Computed values

formula & functional & d_min(O–Al), adsorbate O to surface Al [Å] & d_min(O–Ni), adsorbate O to surface Ni [Å] \\
\hline
O atom adsorbed on the Al/Ni-terminated (110) surface of NiAl & rev-vdW-DF2 & 1.81 & 1.99 \\